DFT results

Nb (Im-3m), Si on Nb's site at the 1/2⟨111⟩ 71° mixed dislocation, Burgers vector 1/2⟨111⟩, line along ⟨111⟩, glide plane (110), one defect per 8.5 Å of line
functional: GGA-PBEsol
distance between Si and its closest neighboring atom at the core: 2.55 Å
Löwdin charge on Si at the dislocation core: -0.31 e
lowest-energy site to core center distance: 1.5 Å
excess Voronoi volume of its most stable site in the clean dislocation core: -4.1 %